crystal  symmetry  system  method  remark  result
quartz (SiO2)  P3_221  iron atom occupying a silicon lattice site, overall spin moment 5 μB when the defect charge is -1, 4 μB when it is -2  DD-r²SCAN  such values missed their lab check  emission width at 0 K (hole capture at charge -2) 0.66 eV
gas-phase reaction Te(iPr)2 + H2O → Te(iPr)(OH) + C3H8  -  -  transition-state theory on ωB97M(2)//PBE0-D3(BJ)  not checked against measurements; the barrier from the reactants' complex may be much higher  log10 of the rate per molecule in s⁻¹ under 100 Pa of the co-reactant (200 °C) -25.1; log10 of the rate per molecule in s⁻¹ under 100 Pa of the co-reactant (300 °C) -20.2; log10 of the rate per molecule in s⁻¹ under 100 Pa of the co-reactant (400 °C) -16.8
Co on Pt's site in free-standing monolayer 1T-PtS2  -  -  rev-vdW-DF2  a lower bound, as the guest's own compounds aren't counted; not checked against measurements  formation energy when neutral (Pt-rich, with Co from hcp Co) 0.71 eV; formation energy when neutral (S-rich, with Co from hcp Co) -0.28 eV
gas-phase fragmentation of the RuHCl3⁻ anion to Cl⁻ and neutral RuHCl2  -  -  ωB97M-V//ωB97X-D3(BJ)  not checked against measurements; a ground state's spin is unsure  dissociation energy at 0 K 2.32 eV
intermediate in the aqueous oxidation of the Si-Sb bond of SiH2(OH)-SbH2 (a cluster model of antimony-doped silicon) by HO2⁻  -  3 further explicit waters, etchant at 1 mol/L, multistep oxidation; at this point: adduct  B3LYP-D4/C-PCM  -  Si-Sb distance (bond to the leaving group) 2.905 Å
an antiparallel bilayer of PtS2 on H-MoTe2 midway between AbA BaC and AbA CbA stacking  -  sites lettered from the bottom, anions in capitals, strained to a common lattice  DFT (LDA)  not checked against measurements  energy relative to AbA BaC stacking 31.57 meV per unit cell; interlayer spacing between the facing atomic planes 3.159 Å; electrostatic potential step (vacuum above minus below) -326.0 mV
dissociative electron attachment to gas-phase RhCl(CO)3 producing RhCl(CO)2⁻ and CO  -  -  r²SCAN-D4//ωB97X-D3(BJ)  not checked against measurements  thermochemical threshold energy at 0 K -0.95 eV
interstitial O in a stack of amorphous Ta2O5 sandwiched between TiN(001) electrodes  -  1.9 Å from the outermost atomic plane of the electrode at interface 1, 8.6×10¹³ cm⁻²  DFT-PBEsol  one site in one model; the defect moves or rebonds away from this site; not checked against measurements  formation energy at the electrode's Fermi level (against O2 molecules) -3.03 eV
monoclinic HfO2(-111) ALD starting surface with 2.3 terminal hydroxyls and 2.3 bridging hydroxyls (OH) per nm²  -  reaction O-H* + O-Hf(C5H5)(NMe2)2* → (O)2Hf(C5H5)(NMe2)* + HNMe2 (later ligand exchange; following O-H* + HfCp(NMe2)3 → O-Hf(C5H5)(NMe2)2* + HNMe2; the grafted Hf is bonded to two O of the surface), 1.31 nm² supercell  RPBE//r²SCAN+rVV10  not checked against measurements  reaction energy (to the separated products) -0.44 eV; reaction energy (to the adsorbed products, before desorption) -0.18 eV; desorption energy of the gaseous product -0.27 eV
amorphous HfF4  -  reaction Hf* + 4 F* + 4 HBr(g) → Hf vacancy + HfBr4(g) + 4 HF(g) at a top Hf atom (originally bonded to 6 F), 1.39 nm² cell  r²SCAN+rVV10  this method missed its lab check on which materials etch; one site of one small amorphous model  overall reaction energy per atom removed 3.75 eV
NbSi2  P6422  (10-10) surface, outer planes as cut: Si2/Nb/Si2/Si at depths of 0.0/0.7/1.3/2.0 Å  RPBE//rev-vdW-DF2  not checked against measurements  surface energy (at mid-range chemical potentials) 2.08 J/m2
reaction [Ta(O2)2(OH)2(H2O)]⁻(aq) ⇌ [Ta(O2)2(OH)3]²⁻(aq) + H⁺(aq)  -  ligand, in any protonation state: peroxide  LC-ωPBE-D3(BJ)/SMD//B3LYP-D4 with no outer waters and a literature proton hydration energy  the same calculation in ωB97M-V/SMD missed its lab check; the method's mean absolute error on like measurements is 4.1 log units  pKa at 25 °C 10.1
amorphous Al2O3 surface at a coverage of 7.2 OH per nm²  -  adsorbed atomic O, 0.90 nm⁻² coverage  r²SCAN on r²SCAN+rVV10 geometries  one small patch, and a learned potential made the glass; the surface is metastable, as it has a lower form; at best metastable, as a reacted form is lower; a bond of the surface opens  shift of the vacuum level by the adsorbate (relative to the adsorbate-free surface) 0.07 eV
reaction Ni(iPr-amd)2* → Ni(CH3CH(CH3)NC(CH3)NC(CH3)CH3)(iPr-amd)* + H* on Al/Ni-terminated NiAl(110) precovered with 0.6 iPr-amd per nm²  -  1.64 nm² cell, iPr-amd: N,N'-diisopropylacetamidinate  harmonic transition-state theory on rev-vdW-DF2  this method missed its lab check on clean surfaces' barriers; may be too fast, as any rise to the separated fragments isn't counted  log10 of the forward rate constant in s⁻¹ (200 °C) 2.1; log10 of the forward rate constant in s⁻¹ (300 °C) 3.9; log10 of the forward rate constant in s⁻¹ (400 °C) 5.2; log10 of the reaction probability per collision from the gas (300 °C, if the layer doesn't block it) -5.7
sphalerite-type ZnS(110) with a 2:1 mix of molecular and dissociated (SH + H) H2S, totaling one molecule per surface Zn  -  band of the S-H stretch of SH bonded to three Zn (2 modes per cell), 1.2 nm² surface cell  r²SCAN+rVV10  -  mean length of the stretching bonds 1.350 Å; Cartesian force constant between the bond's two atoms (along the bond) 23.5 eV/Å²
an isolated pair of neutral Al and Kr atoms  -  lowest electronic state found, the interaction energy over the bare nuclei's repulsion  scalar-relativistic r²SCAN  not checked against measurements  screening function (0.5 Å apart) 0.0726; screening function (0.6 Å apart) 0.0501; screening function (0.7 Å apart) 0.0346; screening function (0.8 Å apart) 0.0250; screening function (0.9 Å apart) 0.0188; screening function (1 Å apart) 0.0145
gaseous HMe-amd  -  10 Pa in 100 Pa of N2, HMe-amd: N,N'-dimethylacetamidine  unimolecular rate theory on PBE0-D3(BJ)  the same calculation in ωB97M-V missed its lab check on main-group rates; faster routes may be missing  log10 of an upper bound on the total one-step unimolecular decomposition rate in s⁻¹ (100 °C) -25.4; log10 of an upper bound on the total one-step unimolecular decomposition rate in s⁻¹ (200 °C) -15.9; log10 of an upper bound on the total one-step unimolecular decomposition rate in s⁻¹ (300 °C) -9.8; log10 of an upper bound on the total one-step unimolecular decomposition rate in s⁻¹ (400 °C) -5.5; temperature at which an upper bound on the total one-step unimolecular decomposition rate reaches 0.01 s⁻¹ 510 °C
bare Ru(0001) as against amorphous SiO2 with 4.1 × 10¹⁴ OH/cm²  -  initial uptake of (2,4-dimethylpentadienyl)(ethylcyclopentadienyl)ruthenium after the inhibitor 3-hexyne (100 Pa; a layer with a one-molecule gap in each cell wherever it stays), precursor partial pressure 10 Pa  transition-state theory on r²SCAN+rVV10 (no better than guessing on published processes)  this method missed its lab check on sticking probabilities; first steps on ideal surfaces, not a film's selectivity; one patch of a glass that a learned potential made; the limits are for a further step that takes 1 s or no time; the slab has a lower form; this approach missed its lab check on selectivity; uptake on Ru(0001) is rough; uptake on SiO2 is rough  lower limit of log10 of the uptake rate on Ru(0001) over that on SiO2 (150 °C) -10.4; upper limit of log10 of the uptake rate on Ru(0001) over that on SiO2 (150 °C) -2.6
gas-phase dissociative electron attachment e⁻ + Ir(EtCp)(C2H4)2 → Ir(EtCp)(C2H4)⁻ + C2H4  -  -  ωB97M-V//ωB97X-D3(BJ)  not checked against measurements  thermochemical threshold energy at 0 K 1.21 eV
β-Ga2O3  -  arsenic atom occupying an oxygen lattice site, 4-coordinate O site, mean O–Ga bond length 2.01 Å, spin-only moments 1 μB (charge +4) and 0 μB (charge +3)  hybrid DFT (HSE06)  it has rearranged away from the named sites; one charge is never the lowest (negative U); an unsure charge correction; such values missed their lab check  relaxation energy (charge +4, from the geometry of charge +3) 1.62 eV; relaxation energy (charge +3, from the geometry of charge +4) 1.49 eV
2×1-reconstructed Si(100) with both atoms of each dimer terminated by one Cl apiece  -  reaction PCl3 → PCl2* + Cl* (opening one of the surface's Si-Si bonds), at a gas pressure of 10 Pa, in a 1.18 nm² simulation cell  transition-state theory on optB88-vdW//r²SCAN+rVV10  r2SCAN+rVV10 missed its lab check on sticking probabilities; the product can fall back, so it assumes a further step that takes 1 s  log10 of the net rate per site in s⁻¹, ignoring competing reactions (150 °C) -25.6; log10 of the net rate per site in s⁻¹, ignoring competing reactions (250 °C) -23.2; log10 of the net rate per site in s⁻¹, ignoring competing reactions (350 °C) -21.6; log10 of the net rate per site in s⁻¹, ignoring competing reactions (450 °C) -20.4
B-doped wurtzite GaN with B on 16.7% of cation sites  -  (0001) film, εxx = εyy = -1%, single SQS cell (Ga40B8N48)  r²SCAN+rVV10  not checked against measurements; functionals disagree widely  electromechanical coupling kt² 0.0 %
gas-phase reaction TiCl3(O2CH) → TiHCl3 + CO2  -  -  CCSD(T)//PBE0-D3(BJ)  not checked against measurements  reaction enthalpy at 298 K 132.9 kJ/mol
Mg-doped wurtzite ZnO with Mg on 50% of cation sites  -  (0001) layer under equibiaxial strain of -1%, one Zn24Mg24O48 special quasi-random cell, domain-wall-free polarity inversion through the h-BN-like layered structure  DFT (r2SCAN)  not checked against measurements  switching barrier 237.9 meV per formula unit; energy of the reversed state relative to the start, with the dopants left in place 0.0 meV per formula unit
Cl on the Mo site at the (103)[010] symmetric tilt grain boundary in C11b MoSi2  -  solute at the most compressed Mo site of the GB, 1 atom per 0.99 nm²  DFT (r2SCAN)  not checked against measurements  segregation energy from a substitutional site in bulk MoSi2 (negative if bound) -0.21 eV
monoclinic HfO2(010) between W(110) electrodes with 5.6 more O per nm²  -  O atom (bonded to 2 Hf at 2.00 to 2.06 Å and 1 W at 2.01 Å; 1.9 Å into the monoclinic HfO2(010) from the electrode's outer plane) in a stack  r²SCAN ΔSCF  atoms' shifts narrowly missed their lab check; one small model of the interface; the oxide's binding energies are probably too high  core-level O 1s binding energy (from the Fermi level, calibrated to one measured line) 530.40 eV
La2Rh2In  P4/mbm  at the r2SCAN equilibrium geometry  HSE06 + Boltzmann transport with a constant mean free path  the same calculation in r2SCAN missed its lab check  apparent carrier density from the size of the mean Hall coefficient at 295 K 2.19 ×10²² cm⁻³; Hall mobility at 295 K per nm of mean free path 1.25 cm²/(V s)
amorphous multicomponent oxide with In, Ga and Zn cations in a mole ratio of 3:1:2  -  O atom (bonded to 1 Ga and 2 Zn; 3.82 Å from the defect) at interstitial H (charge +1; as a hydroxyl; nearest metals Zn at 2.2 Å, Ga at 2.5 Å, Ga at 2.8 Å, Zn at 2.8 Å and In at 3.0 Å)  LAK on r²SCAN geometries  such values missed their lab check; a learned potential made the glass  quadrupole coupling C_Q of ¹⁷O 1.97 MHz
reaction [Ga(H2O)6]³⁺ + NO2⁻ ⇌ [Ga(NO2)(H2O)5]²⁺ + H2O in aqueous solution  -  ligand, in any protonation state: nitrite  r²SCAN-D4/SMD//B3LYP-D4 with no outer waters  the same calculation in ωB97M-V/SMD missed its lab check; the method's mean absolute error on like measurements is 8.8 log units  log10 of the binding constant at 25 °C 7.9
amorphous InGaZnO4 surface at a coverage of 6.9 OH per nm²  -  O atom (in C5H8InO3; bonded to C and In; one of 2 alike) of the adsorbed product of the step O-In(acac)2* + H2O → O-In(OH)(acac)* + Hacac (earlier: In(acac)3 binds at O-H and loses acac as Hacac), 0.86 nm⁻² coverage  HSE06 ΔSCF on r²SCAN+rVV10 geometries  its lab check passed, but had no case like this; one small patch, and a learned potential made the glass; the surface is metastable, as it has a lower form; the product may have lower forms  core-level O 1s binding energy (from the vacuum level of the adsorbate-free surface, calibrated to one measured line) 536.66 eV; core-level O 1s binding-energy shift (relative to the substrate's own line) 2.13 eV
HfZrO4  P2_1  nitrogen atom occupying an oxygen lattice site, ordered alloy, 2a site coordinated by 2 Zr, 1 Hf and 1 O at an average distance of 2.21 Å  G₀W₀@r²SCAN + r²SCAN relaxation energies  the host's gap may be too narrow; not converged with the cell's size; not checked against measurements  transition level above valence band (+4/+3) 0.64 eV; transition level above valence band (0/-1) 2.22 eV
gaseous CuO2  -  name: copper dioxide  ωB97M-V without VV10//ωB97X-D3(BJ)  not checked against measurements; a ground state's spin is unsure  mean static electronic polarizability 6.73 Å³